orthorhombic ordered GeS₀.₂₅Se₀.₅Te₀.₂₅ (space group Cmmm, #65) by SevenNet-0 (machine-learned potential) (remark: without LO-TO splitting) -> top zone-centre optical mode 164 cm^-1
Al4BAs5 (space group R3m) by GFN1-xTB (tight binding) -> bulk elastic modulus 80 GPa